DFT results

BEEF-vdW gives the lead niobium oxide Pb2Nb2O7 [Cmc2_1, no. 36] a me* of 1.40 m0.
EV93 predicts that GeGaSbSe [P3m1, no. 156] has a me* of 0.18 m0.
HISS predicts that B3P2N [P3m1, no. 156] has a me* of 0.48 m0.
DFT-PBEsol predicts that Cd3MgSe2Te2 [P3m1] has a me* of 0.08 m0.